TiAl3Co2Cu4 in Amm2 by GGA-PBEsol -> E_f -0.37 eV per atom
Na4MgSiGeSe6 in P1 by HSE -> E_f -1.04 eV per atom
Ag4Zn3 in I4/mmm by HSE (remark: doubtful: it includes the strain energy of another functional's geometry) -> E_f -0.02 eV per atom
intermetallic MgIrRhAl in F-43m by r²SCAN -> E_f -0.83 eV per atom
cadmium tin tungsten oxide (CdSnWO6) in P42nm by GGA-PBEsol -> E_f -1.77 eV per atom
barium calcium aluminum phosphide (Ba2CaAl2P4) in C2/m by PET-OMat-S+D3(BJ) (machine-learned potential) -> E_f -1.01 eV per atom
Hf2Ta4Si3Ge in Amm2 by PET-MAD-S 1.6 (machine-learned potential) -> E_f -0.64 eV per atom
ScV2Ga4 in I4/mmm by r2SCAN+D3(BJ)-ATM (remark: doubtful: it includes the strain energy of another functional's geometry) -> E_f -0.49 eV per atom
zirconium rhodium antimonide (ZrRh8Sb2) in Immm by GGA-PBEsol -> E_f -0.37 eV per atom
intermetallic Co2Ni4Al9 in R3 by PET-OMat-S (machine-learned potential) -> E_f -0.56 eV per atom
CsHgBrI2 in P21/m by r²SCAN -> E_f -1.16 eV per atom
Y2Sc2CSb2 in I4/mmm by r2SCAN+rVV10+SOC -> E_f -1.15 eV per atom